[PET-MAD-S 1.6 (machine-learned potential)] Sr2CdSb2 (Cmc21): volume = 34 Å³/atom
[r2SCAN+D3(BJ)] MoW3S4Se4 (Pm): volume = 19 Å³/atom
[PET-OMat-S (machine-learned potential)] MnFeAl (P4/nmm): volume = 12 Å³/atom
[DFT (PBEsol)] Cs2AcBiTe4 (P2/m): volume = 42 Å³/atom
[DFT (PBEsol)] Hf2PtGa2 (C2/m): volume = 18 Å³/atom
[EAM (force field)] AgCu4Al3 (P3m1): volume = 15 Å³/atom
[DFT-LDA] ZrW2Te6 (P-31m): volume = 25 Å³/atom
[DFT (PBEsol)] CsLaTe2 (R3m): volume = 42 Å³/atom
[r2SCAN meta-GGA] La2Pd6Ga (C2/m): volume = 19 Å³/atom
[DFT (PBEsol)] BiSb3Te6 (P21/m): volume = 33 Å³/atom
[r2SCAN meta-GGA] V2MoSi (Ama2): volume = 13 Å³/atom
[HSE06 hybrid DFT] Ta2Ti2Cu3 (P3m1): volume = 15 Å³/atom